First-principles data

We ran r2SCAN+rVV10 on Ba<sub>3</sub>Sr<sub>2</sub>Bi<sub>3</sub> in P6<sub>3</sub>/mcm and found that its energy above hull (E<sub>hull</sub>) is 7 meV per atom, its cohesive energy per atom is 3.40 eV per atom and its formation energy per atom including spin-orbit coupling is -1.106 eV per atom. We ran r2SCAN+rVV10 on GeSb6Te10 in R-3m and found that its energy above hull (E<sub>hull</sub>) is 4 meV per atom. When V3Zn3Al in P63/m is calculated with DFT (r2SCAN), the energy above hull (E<sub>hull</sub>) is 83 meV per atom. We ran DFT (r2SCAN) on Fe<sub>2</sub>PdO in Cm and found that its energy above hull (E<sub>hull</sub>) is 306 meV per atom, its cohesive energy per atom is 4.54 eV per atom, its density of states at the Fermi level is 0.40 per eV per atom, its bare Sommerfeld coefficient is 3.80 mJ/(mol K²) and its calculated density is 7.47 g/cc. When K<sub>2</sub>SrPaTe<sub>4</sub> in P2/m is calculated with r2SCAN+rVV10, the energy above hull (E<sub>hull</sub>) is 9 meV per atom. When Ca8ZnIn2 in Immm is calculated with DFT (r2SCAN), the energy above hull (E<sub>hull</sub>) is 87 meV per atom, the cohesive energy per atom is 2.33 eV per atom, the density of states at the Fermi level is 0.44 per eV per atom, the bare Sommerfeld coefficient is 11.4 mJ/(mol K²) and the calculated density is 2.85 g/cc. When La<sub>3</sub>AuO in Cmcm is calculated with r2SCAN+rVV10, the energy above hull (E<sub>hull</sub>) is 33 meV per atom, the density of states at the Fermi level is 0.60 per eV per atom and the bare Sommerfeld coefficient is 7.05 mJ/(mol K²). We ran DFT (r2SCAN) on MgIn4 in I4/m and found that its energy above hull (E<sub>hull</sub>) is 27 meV per atom. When AcNiIrO<sub>6</sub> in P312 is calculated with r2SCAN+U, the energy above hull (E<sub>hull</sub>) is 31 meV per atom, the calculated density is 7.78 g/cc and the formation energy per atom including spin-orbit coupling is -1.743 eV per atom. We ran DFT (r2SCAN) on ordered In<sub>0.75</sub>Ga<sub>0.25</sub> in Pmmn and found that its energy above hull (E<sub>hull</sub>) is 51 meV per atom. When ZnIn<sub>7</sub> in Fm-3m is calculated with DFT (r2SCAN), the energy above hull (E<sub>hull</sub>) is 76 meV per atom. When Cr<sub>3</sub>NiRh<sub>4</sub> in I4/mmm is calculated with DFT (r2SCAN), the energy above hull (E<sub>hull</sub>) is 28 meV per atom.